Simulation summary

interstitial H in amorphous In-Ga-Zn oxide (In:Ga:Zn = 3:2:1), mean over samples, Fermi level at the conduction band minimum, against ½H2 by hybrid DFT (HSE06) (remark: a learned potential made the glass; the activation energy is too high, to judge by measurements) -> E_f + Em (lowest formation energy, long-range migration barrier), q = +1 0.11 eV
the reaction MoO2Cl2* → MoO2Cl* + Cl* on Mo(110) precovered with 10.7 Si per nm², 1.12 nm² cell by optB88-vdW//rev-vdW-DF2 (remark: the same calculation in rev-vdW-DF2 missed its lab check on clean surfaces' barriers) -> transition-state energy relative to the gas-phase reactant -1.86 eV, transition-state destabilization relative to the clean surface, both energies referenced to the gas (positive = less stable) 2.61 eV
the gas-phase dissociation Hf(NCO) → Hf + NCO by ωB97M-V//ωB97X-D3(BJ) (remark: not checked against measurements; an atom's spin-orbit lowering may be too small) -> bond dissociation energy at 0 K 5.23 eV
perovskite SrTiO3 with 1 Ba for Sr in 4 formula units, stress-free, space group Pm, pseudocubic axes a ≤ b ≤ c, single domain at 0 K and fixed strain by DFT (PBEsol) (remark: the same calculation in r2SCAN+rVV10 missed its lab check; a lower form of the perovskite cell exists; seems to include a switch that may be irreversible; the cell is polar, so this may be a frozen ferroelectric's response; omits the quantum motion that keeps real SrTiO3 non-polar) -> secant permittivity along a between ±1 MV/cm 251, ΔPa at E = 1 MV/cm (stiffer polarity) 11.89 μC cm⁻², energy storage density at 1 MV/cm along the a axis, in the stiffer sense 4.58 J/cm³, change in a-axis polarization from 0 to 1 MV/cm for the field polarity with the larger response 32.46 μC cm⁻², a-axis stored energy density U at 1 MV/cm for the softer polarity 4.20 J/cm³
amorphous HfO2/monolayer WSe2 stack, W atom (bonded to 5 Se at 2.49 to 2.54 Å and 1 W at 3.09 Å; 2.5 Å from the defect's centre; 3.1 Å into the monolayer WSe2 from the interface) at a Se vacancy (charge -1; spin moment 1 μB; 1.6 Å into the monolayer WSe2 from the interface) in a stack by HSE06 on HSE06+D3(BJ) geometries (remark: one small model of the interface) -> ground-state intrinsic atomic orbital charge q_IAO of W 0.25 e
Ti(CH3)2Cp adsorbed on Si/Ti-terminated C54-TiSi2(131) (axes a < b < c) by optB88-vdW//rev-vdW-DF2 (remark: the same calculation in rev-vdW-DF2 missed its lab check) -> formation energy referenced to solid Ti and gas-phase CH4 and H2 3.44 eV
P63mc ZnO containing 1.2×10²¹ cm⁻³ of Lu_Zn substitutional defects (2.78% of Zn sites), periodic array of neutral dopants, at the undoped r2SCAN lattice, no spin-orbit coupling by DFT (r2SCAN) (remark: not checked against measurements) -> free-electron-to-donor ratio n/ND 1
In-Ga-Zn oxide (amorphous, 5:1:3 metal atomic ratio), O atom (bonded to 3 In and 1 Zn; 3.70 Å from the defect) at interstitial H (charge +1; as a hydroxyl; nearest metals In at 2.3 Å, In at 2.5 Å, In at 2.6 Å, Ga at 2.6 Å and In at 3.2 Å) by HSE06 on r2SCAN geometries (remark: such values missed their lab check; a learned potential made the glass) -> NQCC C_Q for ¹⁷O 1.72 MHz
α-cristobalite SiO2(101) with 4.9 Q³ silanols/nm², surface Si atom (bonded to 3 O, and to F of the adsorbate; 1.8 Å below the adsorbate-free surface's top heavy atom) beside reacted GeF4 (split into F3GeHO (with OH from the slab, with no bond to the surface) and F (on Si)), coverage 0.61 per nm² by HSE06 ΔSCF on r2SCAN+rVV10 geometries (remark: its lab check passed, but had no case like this; other products may be lower) -> EB(Si 2p3/2) (adsorbate-free surface E_vac = 0, calibrated to one experimental line) 109.18 eV, binding energy offset of the silicon 2p3/2 photoemission peak from the substrate's own peak 0.49 eV
an isolated pair of neutral Al and Kr atoms, lowest electronic state found, relative to the separate atoms by scalar-relativistic MP2 (remark: not checked against measurements) -> V(r = 2 Å) 2.960 eV, V(r = 2.2 Å) 1.597 eV, V(r = 2.4 Å) 0.874 eV, V(r = 2.6 Å) 0.471 eV, V(r = 2.8 Å) 0.240 eV, V(r = 3 Å) 0.109 eV
NH2/NH-terminated β-Si3N4(0001) (6.0 NH2 nm⁻², 6.0 NH nm⁻²), band of the N-H stretch of weakly hydrogen-bonded NH bonded to two Si (mixed with the antisymmetric N-H stretch of NH2 bonded to Hf and Si; one mode per cell) at the reacting site after the step N-H* + Hf(NMe2)4 → N-Hf(NMe2)3* + HNMe2, 1.5 nm² cell by DFT (PBEsol) (remark: not checked against measurements; the product may have lower forms) -> surface-normal component of the infrared intensity per cell 4.8 km/mol
gaseous Nb(OEt)5, name: pentaethoxoniobium by binary-encounter-Bethe (BEB) theory on Hartree-Fock orbitals with an ωB97M-V threshold (remark: not checked against measurements; Hartree-Fock's electronic state may differ from DFT's) -> Maxwellian-averaged ionization rate coefficient at an electron temperature of 2 eV 6e-16 m³/s, Maxwellian-averaged ionization rate coefficient at an electron temperature of 3 eV 5.4e-15 m³/s, Maxwellian-averaged ionization rate coefficient at an electron temperature of 5 eV 3.9e-14 m³/s, Maxwellian-averaged ionization rate coefficient at an electron temperature of 10 eV 2.3e-13 m³/s
EtOH adsorbed on fluorinated bixbyite In2O3(111), with 3.4 bridging F per nm², coverage 0.56 per nm², intact by RPBE-D3//r2SCAN+rVV10 (remark: not checked against measurements) -> energy of adsorption, negative when adsorption is favorable -1.09 eV
α-In2Se3-like monolayer In2S3, at -4% biaxial strain, uniform polarization reversal at fixed lattice, starting with the fourfold metal below and sixfold above, s is the path length over all atoms by r2SCAN+rVV10 (remark: not checked against measurements) -> electrostatic potential difference at s = 2.12 Å (top vacuum minus bottom vacuum) -0.22 V, electrostatic potential difference at s = 2.38 Å (top vacuum minus bottom vacuum) 0.00 V
an O vacancy with added 2 H near the interface of amorphous HfO2 on amorphous InGaZn4O7, 6.7 Å into the amorphous InGaZn4O7 from interface 1 by HISS (remark: one site in one model; a lower structure may be missing; the passivant doesn't stay bonded at the defect; includes a wider rearrangement of the stack; not checked against measurements) -> ΔE_pass relative to H2 molecules, EF at mid-gap of a-InGaZn4O7 (negative = exothermic) -2.52 eV
alpha-Al2O3, point defect Sb_{Al}, charge -2, Sb relaxed off the site by hybrid DFT (HSE06) -> Sb–O distance for the 3 nearest O atoms among the neighbors of Sb and of its initial site 2.08 Å, Sb–O bond-stretching force constant k (3 closest O among the neighbours of Sb and of its original site) 11.1 eV/Å², antimony–oxygen separation for the 4th to 6th nearest O atoms in the combined coordination environment of Sb and its original site 2.76 Å, Sb–O stretching force constant for the 4th to 6th nearest O among the neighbors of Sb and of its initial site 2.4 eV/Å²
gas-phase ion-pair formation e⁻ + ZnMe(OSiMe3) → ZnMe⁺ + OSiMe3⁻ + e⁻ by r2SCAN-D4//ωB97X-D3(BJ) (remark: not checked against measurements) -> thermodynamic threshold (T = 0 K) 9.10 eV
Ni (Fm-3m, no. 225), point defect C_{i}, ferromagnetic, most stable site, C next to 6 Ni, C taken from diamond by RPBE (remark: this method missed its lab check on heats of solution) -> solution energy E_sol excluding zero-point energy 0.62 eV
Pt (Fm-3m, no. 225), isolated [100] nanowire with a diameter of 1.25 nm, made, 32 atoms per repeat, 300 K, current along the wire by DFT (PBEsol) (remark: not checked against measurements) -> ballistic conductance for a Fermi level shift of -0.2 eV 15.1 G₀, ballistic conductance for a Fermi level shift of -0.1 eV 17.3 G₀, ballistic conductance for a Fermi level shift of +0.1 eV 19.3 G₀, ballistic conductance for a Fermi level shift of +0.2 eV 14.9 G₀
amorphous GaZnO_x (Ga/Zn = 5/1), O atom (bonded to 3 Ga; 3.63 Å from the defect) at interstitial H (charge -1; as a hydroxyl; nearest metals Ga at 2.6 Å, Zn at 2.7 Å, Ga at 3.1 Å, Ga at 3.2 Å and Ga at 3.3 Å) by LAK on r2SCAN geometries (remark: such values missed their lab check; a learned potential made the glass; metals trap two of the electrons, and in HSE06 such forms are almost never as stable as charge +1; includes a lasting rearrangement of the glass) -> NQCC C_Q for ¹⁷O 5.97 MHz
La-substituted wurtzite Al0.67Sc0.33N (8.33% cation-site substitution), (0001) film at +2% biaxial strain, one quasi-random Al28Sc16La4N48 cell by r2SCAN+rVV10 (remark: this method missed its lab check) -> high-frequency dielectric constant perpendicular to the c axis 5.48, electronic contribution-only relative permittivity ε∞,33, 3 ∥ c 5.64
unsupported 8-cation-layer (001) slab cleaved from ferroelectric o-ZrO2 (Pca21), polar axis c, with 1 × (F⁻ added on the positive face and O replaced by F on the negative face) per 27 Å² cell by HSE06 on r2SCAN+rVV10 geometries (remark: this method missed its lab check; the k-mesh can miss a band edge) -> ionisation potential from the bulk valence band maximum at the positively polarised face 7.38 eV, ionization energy from the bulk VBM at the negative polar surface 8.24 eV
free pair of neutral rubidium and strontium atoms, lowest electronic state found, relative to the separate atoms by scalar-relativistic CCSD(T) (remark: not checked against measurements) -> V(r = 1.5 Å) 38.34 eV, V(r = 1.6 Å) 28.23 eV, V(r = 1.8 Å) 15.80 eV, V(r = 2 Å) 9.142 eV, V(r = 2.2 Å) 5.592 eV, V(r = 2.4 Å) 3.666 eV
Dy2O3 (Ia-3, no. 206), point defect N_{O} by DFT (r2SCAN) -> QTAIM charge of the N atom with the defect in the +3 charge state -0.19 e, QTAIM charge of the N atom with the defect in the +2 charge state -0.64 e, QTAIM charge of the N atom with the defect in the 0 charge state -1.39 e, QTAIM charge of the N atom with the defect in the -1 charge state -1.84 e